{"compound": "β-ZrF₄(100) surface", "system": "ligand transfer F* + AlCl(CH3)2 → CH3* + AlFCl(CH3), which hands CH3 to a top Zr atom (originally bonded to 6 F), cell area 1.54 nm²", "method": "r2SCAN+rVV10", "ZPVE correction to the activation barrier from the adsorbed state [eV]": -0.02, "difference in zero-point vibrational energy between the transition state and the separated reactants [eV]": 0.04, "change in zero-point energy on adsorption, before reaction [eV]": 0.06, "difference in zero-point vibrational energy between the separated products and the separated reactants [eV]": -0.02}
{"compound": "β-Si₃N₄(0001) (θ_F = 6.0 nm⁻², θ_NH = 6.0 nm⁻²)", "system": "ligand transfer F* + Si(CH3)4 → CH3* + SiF(CH3)3, which hands CH3 to a top Si atom (originally bonded to 3 N and 1 F), cell area 1.50 nm²", "method": "r2SCAN+rVV10", "ZPVE correction to the activation barrier from the adsorbed state [eV]": -0.04, "difference in zero-point vibrational energy between the transition state and the separated reactants [eV]": -0.03, "change in zero-point energy on adsorption, before reaction [eV]": 0.01, "difference in zero-point vibrational energy between the separated products and the separated reactants [eV]": 0.01}
{"compound": "H-terminated Si(110)", "system": "reaction Si3H8(g) + H* → SiH3* + Si2H6(g) (exchange with a surface group; the molecule's Si atom gives one of its own H atoms to the leaving group, and takes the surface's) at a surface Si atom, surface supercell of 1.25 nm²", "method": "r2SCAN+rVV10", "difference in zero-point energy between the transition state and the adsorbed state [eV]": -0.03, "change in the transition-state energy on including ZPE, versus separated reactants [eV]": -0.01, "zero-point vibrational contribution to ΔE_ads in the pre-reaction state [eV]": 0.02, "zero-point vibrational contribution to the energy of reaction, from isolated reactants to isolated products [eV]": 0.00}
{"compound": "hydroxylated (101) surface of α-cristobalite SiO₂, 4.9 OH nm⁻², all single silanols", "system": "reaction O-Hf(OMe)3* + H2O → O-Hf(OH)(OMe)2* + MeOH (co-reactant's ligand exchange; following O-H* + Hf(OMe)4 → O-Hf(OMe)3* + MeOH; the grafted Hf is bonded to one O and one OH of the surface), surface supercell of 1.63 nm²", "method": "r2SCAN+rVV10", "difference in zero-point energy between the transition state and the adsorbed state [eV]": -0.10, "change in the transition-state energy on including ZPE, versus separated reactants [eV]": 0.00, "zero-point vibrational contribution to ΔE_ads in the pre-reaction state [eV]": 0.10, "zero-point vibrational contribution to the energy of reaction, from isolated reactants to isolated products [eV]": 0.05}
{"compound": "otherwise adsorbate-free Si₀.₅Ge₀.₅(001) 2×1 surface, epitaxially strained to Si (−2.0%)", "system": "reaction GeH2* → GeH* + H* (decomposition of an adsorbed fragment; the group's H moves to a surface Si atom that is two bonds from its site) bridging the two atoms of one dimer (Si and Si), surface supercell of 2.36 nm²", "method": "r2SCAN+rVV10", "remark": "one random arrangement of the alloy", "ΔZPE‡ [eV]": -0.11, "zero-point energy correction to the reaction energy [eV]": 0.00}
{"compound": "slab of GaN(10-10) with one OH adsorbed at each top-layer Ga site and one H at each top-layer N site", "system": "etch step *Ga + *OH + HBr(g) → *Ga-Br + H2O(g) (HBr turning OH into H2O), in-plane cell area of 0.99 nm²", "method": "r2SCAN+rVV10", "remark": "the saddle covers only a later part of the step", "zero-point correction to the activation barrier (from the start of the path) [eV]": 0.01, "transition-state ZPVE relative to that of the separated reactants [eV]": 0.15}
{"compound": "pristine W(110) surface", "system": "reaction C5H5* + H* → CpH (ligand's removal by adsorbed hydrogen; following CpH → C5H5* + H*), surface supercell of 1.13 nm²", "method": "r2SCAN+rVV10", "ΔZPE‡ [eV]": -0.05, "ΔE_ZPE of the reaction, with the products at infinite separation [eV]": 0.14}